{"formula": "InF3(01-12) slab", "case": "ligand transfer F* + Ga(NMe2)3 → NMe2* + GaF(NMe2)2, which hands NMe2 to a top In atom (originally bonded to 6 F), 1.17 nm² cell", "xc": "r2SCAN+rVV10", "remark": "this method missed its lab check on barriers; a higher saddle may lie on the way; a lower path may exist; a structure isn't fully relaxed; its electronic state is in doubt; the product has a lower form; the saddle may be that of another motion", "effective barrier including desorption, defined as the largest rise from any state to a later state [eV]": 4.26}
{"formula": "gas-phase reaction MoH2Cp2 + SiH(OSiH3)3 → MoH(Si(OSiH3)3)Cp2 + H2", "case": "second reactant: a molecular model of a hydride; surface modeled: silica", "xc": "PW6B95-D3(BJ)//ωB97X-D3(BJ)", "remark": "not checked against measurements", "enthalpy of reaction at 298 K [kJ mol⁻¹]": -58.9}
{"formula": "rutile TiO2", "sg": "P42/mnm, No. 136", "case": "Al-for-Ti substitution adjacent to an interstitial H atom, charge +1, spin 1/2, about C1 symmetry, nucleus: O with 2 Ti at 1.85 to 2.06 Å and 1 Al at 1.95 Å, 2.68 Å from the atom with the most spin", "xc": "r2SCAN on HSE06 geometries", "remark": "in a test radical the isotropic part was over 25% off the all-electron value", "isotropic hyperfine parameter a for ¹⁷O [MHz]": -8.27, "axial component of the ¹⁷O hyperfine tensor, (A∥ − A_iso)/2 [MHz]": -5.49}
{"formula": "4H-SiC", "case": "interstitial Rh atom, 4H polytype, charge +1, spin 1, about C3v symmetry, nucleus: Si with 4 C at 1.85 to 1.88 Å, 4.0 Å from the atom with the most spin, mean of 3 alike", "xc": "r2SCAN on HSE06 geometries", "remark": "the ground state is unsure", "∫(ρ↑ − ρ↓) dV over the atom's Voronoi cell [electrons]": 0.033}
{"formula": "bond scission step SiH2I2* → SiH2I* + I* on the Co/Si-terminated (100) facet of CoSi decorated with Co adatoms at 20.5 nm⁻²", "case": "1.17 nm² cell", "xc": "harmonic transition-state theory on RPBE//rev-vdW-DF2", "remark": "an adsorbed state may be short-lived; it may split as it lands; further bonds break past the saddle", "log10 of the forward rate constant in s⁻¹ at 200 °C": 11.0, "log10 of the forward rate constant in s⁻¹ at 300 °C": 11.3, "log10 of the forward rate constant in s⁻¹ at 400 °C": 11.5}
{"formula": "interstitial Sn in amorphous TiO2", "case": "mean over cells' lowest sites", "xc": "PBEsol on r2SCAN geometries", "remark": "not checked against measurements; a learned potential made the glass; a charge between them is left out, as it didn't stay on the guest", "(2+/4+) level relative to the valence band maximum [eV]": 1.93}
{"formula": "hydroxylated monoclinic HfO2(001), with 7.6 bridging OH per nm²", "case": "surface O atom (bonded to 2 Hf, and to Al of the adsorbate; 0.6 Å below the adsorbate-free surface's top heavy atom) beside the adsorbed product of the step O-H* + AlCl3 → O-AlCl2* + HCl, coverage 0.95 per nm²", "xc": "r2SCAN ΔSCF on r2SCAN+rVV10 geometries", "remark": "its lab check passed, but had no case like this; the product may have lower forms", "O 1s binding energy (referenced to the vacuum level of the adsorbate-free surface, calibrated to one measured line) [eV]": 535.30, "oxygen 1s core-electron binding energy shift (ΔCEBE) from the same level in the substrate [eV]": 0.00, "initial-state O 1s chemical shift referenced to the substrate signal [eV]": -0.38, "relaxation contribution to the O 1s chemical shift with respect to the substrate peak [eV]": 0.38}
{"formula": "step SiCl4* → SiCl3* + Cl* on Cl-precovered NiSi(111) (Ni/Si termination, 6.9 Cl nm⁻²)", "case": "1.16 nm² cell", "xc": "harmonic transition-state theory on optB88-vdW//rev-vdW-DF2", "remark": "the same calculation in rev-vdW-DF2 missed its lab check on clean surfaces' barriers; the saddle has no imaginary mode on a rigid slab; the saddle is mainly another motion than the bond's breaking; may be too fast, as any rise to the separated fragments isn't counted", "log10 of the forward rate constant in s⁻¹ at 200 °C": -9.9, "log10 of the forward rate constant in s⁻¹ at 300 °C": -6.1, "log10 of the forward rate constant in s⁻¹ at 400 °C": -3.4, "log10 of the unblocked reaction probability per gas-surface encounter at 300 °C (no blocking by the layer)": -17.6}
{"formula": "amorphous InGaZnO4", "case": "O atom (bonded to 1 In, 1 Ga and 2 Zn; 2.76 Å from the defect) at an O vacancy with one H 2.3 Å away (charge -1; as H on metal; the missing O was bonded to 3 In and 1 Ga; the metals nearest to the vacant site are In at 1.9 Å, In at 1.9 Å, Ga at 2.1 Å, In at 2.6 Å and Ga at 3.6 Å)", "xc": "HSE06 on r2SCAN geometries", "remark": "such values missed their lab check; a learned potential made the glass; it may ionize in a larger cell; metals trap two of the electrons, and in HSE06 such forms are almost never as stable as charge +1", "¹⁷O quadrupole coupling constant (C_Q) [MHz]": 1.50}
{"formula": "bare (111)-oriented bixbyite In2O3 surface", "case": "etch step *InBr2 + HBr(g) → *InBr2-Br + H (on 1 Br), where Br is shared with In (HBr splitting its H-Br bond; once the site has reacted with 2 HBr), 1.78 nm² cell", "xc": "r2SCAN+rVV10", "remark": "the reference surface relaxed to a lower form; the site starts with other ligands than the equation's; so low a frequency is only rough", "lower bound on the magnitude of the TS imaginary frequency [cm-1]": 22}
{"formula": "bare In0.5Ga0.5As(110)", "case": "O atom (in OH; bonded to H, and to As of the surface; donating an H bond to O) of reacted H2O2 (split into OH (on As) and OH (on Ga)), coverage 0.69 per nm²", "xc": "r2SCAN+rVV10", "remark": "the alloy is an ordered stand-in; other products may be lower", "bond distance R(O–H) [angstrom]": 1.01, "O–As(surf) bond length [angstrom]": 1.77, "H-to-acceptor separation in the H bond donated to oxygen [angstrom]": 1.62, "vertical offset Δz from the highest non-H atom of the pre-adsorption surface [angstrom]": 0.9}
{"formula": "α-Al2O3", "case": "Hf-for-Al substitution adjacent to a Mg-for-Al substitution, charge -1, spin 1/2, about C3 symmetry", "xc": "HSE06 hybrid DFT", "summed spin population Σρ(Al) [electrons]": 0.04, "summed spin population Σρ(Hf) [electrons]": 0.62, "summed spin population Σρ(Mg) [electrons]": 0.01, "summed spin population Σρ(O) [electrons]": 0.33}
{"formula": "amorphous WO3", "case": "reaction W-O + HF → W-F + H-O of one molecule with one W-O bond, at one 1.94 Å bond picked as typical, with the attacked W bonded to 6 O, and the leaving O to 2 W at an angle of 121° to the bond", "xc": "r2SCAN+rVV10", "remark": "this method missed its lab check on reaction energies; a learned potential made the glass; its cells are open ones, with large voids; the search is unsure in glasses with a metal; the attacked bond doesn't fully break", "E(product) − E(empty glass) − E(free molecule) [eV]": 0.22}
{"formula": "a-SiO2 with a free-OH surface coverage of 1.4 groups/nm²", "case": "etch step (*O)3SiF + HF(g) → (*O)2SiF2 + *OH (HF breaking the Si-O back bond, with a neighbouring group of the surface as the proton's relay), at the Si that starts bonded to F at 1.58, O at 1.63, O at 1.63 and O at 1.65 Å, whose 1.63 Å bond breaks, 1.45 nm² cell", "xc": "transition-state theory on r2SCAN+rVV10", "remark": "this method missed its lab check on barriers; one patch of a glass that a learned potential made; one site of one small amorphous model; other bonds change too; the surface is metastable, as it has a lower form", "log10 of the rate constant in s⁻¹ for passage from the adsorbed state through the TS at 25 °C": -14.2, "log10 of the rate constant in s⁻¹ for passage from the adsorbed state through the TS at 250 °C": -2.4}
{"formula": "Ti3SiC2", "sg": "P63/mmc, No. 194", "case": "interstitial Zn atom", "xc": "RPBE on r2SCAN geometries", "remark": "not checked against measurements", "Zn defect formation energy (reference: elemental bulk Zn) [eV]": 1.35}
{"formula": "single H atom on free-standing 1H-WSe2 (monolayer), two Se vacancies, one per face, at the shortest possible distance", "xc": "rev-vdW-DF2 on r2SCAN+rVV10 geometries", "remark": "r2SCAN+rVV10 missed the one such barrier measured; partly strain, at r2SCAN+rVV10's lattice constant", "ETS for permeation (relative to the free atom) [eV]": -2.01, "relative energy at the transition state for passing through the sheet (reference ½ H2) [eV]": 0.41}
{"formula": "amorphous In-Ga-Zn oxide (In:Ga:Zn = 3:2:1)", "case": "In atom (bonded to 6 O; 2.65 Å from the defect) at interstitial H (charge +1; as a hydroxyl; nearest metals Ga at 2.4 Å, Ga at 2.6 Å, Ga at 2.6 Å, In at 2.6 Å and In at 2.9 Å)", "xc": "r2SCAN meta-GGA", "remark": "such values missed their lab check, which had only other elements; a learned potential made the glass", "¹¹⁵In nuclear quadrupole coupling constant (C_Q) [MHz]": 202, "asymmetry parameter η of the electric field gradient tensor": 0.89}
{"formula": "interstitial O near the interface of SiO2 on Si(001) (model 3)", "case": "0.1 Å into the Si from interface 1, bonded to 2 Si at charge 0, bonded to 2 Si at charge -2, Fermi level at the VBM of Si, against O2 molecules", "xc": "HISS", "remark": "one site in one model; not checked against measurements", "E_form(q = 0) [eV]": -4.21}
{"formula": "As vacancy near the Al2O3/Ga-terminated GaAs(001) interface", "case": "1.7 Å into the GaAs from interface 1, the upper cation-terminated (001) face of GaAs against Al2O3, at a site bonded to 4 Ga, Fermi level at the VBM of GaAs, against grey As", "xc": "HISS", "remark": "one site in one model; the defect moves or rebonds away from this site; includes a wider rearrangement of the stack; not converged with the cell's size; not checked against measurements", "E_form(q = +3) [eV]": 2.86, "E_form(q = +2) [eV]": 2.44}
{"formula": "bare Ta(110)", "case": "C atom (in C5H12AlO; bonded to 3 H and C) of reacted AlMe2(OiPr) (split into C5H12AlO (on Ta) and H (on Ta)), coverage 0.81 per nm²", "xc": "r2SCAN ΔSCF on r2SCAN+rVV10 geometries", "remark": "not checked against measurements; other products may be lower", "core-level C 1s binding-energy shift (relative to C bonded to 3 H and C in gaseous AlMe2(OiPr), after adding the adsorbate-free surface's work function) [eV]": -0.18, "initial-state part of the C 1s shift (relative to C bonded to 3 H and C in gaseous AlMe2(OiPr), after adding the adsorbate-free surface's work function) [eV]": 1.80, "final-state (screening) part of the C 1s shift (relative to C bonded to 3 H and C in gaseous AlMe2(OiPr), after adding the adsorbate-free surface's work function) [eV]": -1.98}
{"formula": "reaction of the silicon oxynitride model cluster Si(OSiH3)2(NH2)-NHSiH3 with H3PO4 and H3O⁺ in water to break the Si–N bond", "case": "3 further explicit waters, etchant at 1 mol/L, its parts already together, associative path", "xc": "r2SCAN-D4/SMD//B3LYP-D4", "remark": "this method missed its lab check; the change with temperature is unreliable; probably overstates the barrier, as another protonated group would leave first; ωB97M-V's Si-N barriers are far below those from measured etch rates", "decadic logarithm of the Eyring–Polanyi rate per bond in s⁻¹ at 80 °C with the pre-formed etchant complex at 1 mol dm⁻³": 9.8, "decadic logarithm of the Eyring–Polanyi rate per bond in s⁻¹ at 160 °C with the pre-formed etchant complex at 1 mol dm⁻³": 9.3}
{"formula": "monolayer AgLaP2S6 in the CuInP2S6 structure", "case": "in a form with no polar shift, on its own relaxed lattice", "xc": "DFT-LDA", "remark": "not checked against measurements", "ΔE relative to the polar state [meV per 10-atom cell]": 223.20}
{"formula": "w-AlN", "case": "Y-for-Al substitution, net spin 1 μB at charge +1 and 0 μB at charge 0", "xc": "r2SCAN meta-GGA", "remark": "one charge would lose its carrier to a band; such energies were too low in their lab check", "vertical optical emission energy, conduction band to defect, charge +1 before capture [eV]": 4.60, "vertical photoionization energy for hole emission from charge state +1 [eV]": 0.30}
{"formula": "amorphous SiBCN with 8 at.% H (Si28B24N54C8H10 model)", "case": "reaction B-C + CH3OH → B-OCH3 + H-C of one molecule with one B-C bond, at one 1.6 Å bond picked as typical, with the attacked B bonded to 2 N and 1 C, and the leaving C to 2 B and 2 Si at angles of 92°, 118° and 121° to the bond", "xc": "r2SCAN+rVV10", "remark": "not checked against measurements; the glass is a bond-switching model; other bonds change too; this glass's gap and easiest reactions may be those of defects", "reactant complex energy with respect to the isolated molecule and the empty glass [eV]": -1.04}